Calculated properties

Ag (R-3m), (11-20) surface, 8.6 Å film; PBEsol; WF 4.27 eV [experiment: Ag (Fm-3m): work function = 4.3 eV (bulk)]
MoReSn2S8 (molybdenum rhenium tin sulfide) (Pmm2, #25), Bi atom occupying a Sn lattice site (Bi_Sn) (site 2 of 2), 1 in every 4 substituted; LDA (remark: doubtful: it includes the strain energy of another functional's geometry); energy of substitution 0.69 eV
(10-10) 2H-silicon carbide surface, H-passivated thin film, t = 10.7 Å; HSE06@PBE; calculated direct band gap 4.055 eV [experiment: bulk SiC (cubic, F-43m): smallest direct gap = 6.0 eV (300 K)]
NaAlSSe (R3m, #160); PET-OMAD-S (machine-learned potential) (remark: without LO-TO splitting); maximum zone-center phonon frequency (no LO-TO splitting) 399 cm^-1
KLiTa2O6 (potassium lithium tantalum oxide) (R3, #146); HSE06@PBE; calculated VBM–CBM gap 4.45 eV
(11-20) SnGe4Si surface (P3m1, #156), H-passivated thin film, t = 6.2 Å; r2SCAN+D3(BJ)-ATM; CBM depth below vacuum 3.17 eV
Pd2Ni2SiGe3 (Pm, #6), As atom occupying a Si lattice site (As_Si), 1 in every 4 substituted; PBEsol; density of electronic states g(E) within roughly 0.4 eV on either side of the Fermi level 0.342 states/eV per atom
CuAu-ordered silver indium selenide, neutral Ag on the In site (Ag_In), simulation box of 32 atoms; PBEsol; calculated energy gap between occupied and unoccupied states 0.000 eV